1. Y2Hf2Ir3 (space group R-3m): MS2 DOS near E_F (about ±0.2 eV) 0.358 states/eV per atom
2. Sc2TiO (space group P63/mmc), +1% biaxial strain in the (0001) plane: WC DOS near E_F (about ±0.2 eV) 0.896 states/eV per atom
3. TiRu6Al (space group Pmm2): GGA-PBEsol DOS near E_F (about ±0.2 eV) 0.960 states/eV per atom
4. CuPdSn6 (space group R-3): r²SCAN DOS near E_F (about ±0.2 eV) 0.390 states/eV per atom
5. MoPtAu (space group Cmmm): LDA DOS near E_F (about ±0.2 eV) 0.734 states/eV per atom
6. TaW2Al (space group Fm-3m): HSE06 DOS near E_F (about ±0.2 eV) 0.698 states/eV per atom, mean Fermi velocity ⟨v_F⟩ 5.467 10⁵ m/s
7. InAl3NSb3 (space group R3m): LDA DOS near E_F (about ±0.2 eV) 0.123 states/eV per atom
8. Ta4AlSn (space group I422): GGA-PBEsol DOS near E_F (about ±0.2 eV) 0.714 states/eV per atom, G_H 79.21 GPa, E_VRH 208.0 GPa, stiffness matrix element C11 264.5 GPa, stiffness matrix element C12 179.3 GPa, stiffness matrix element C13 120.0 GPa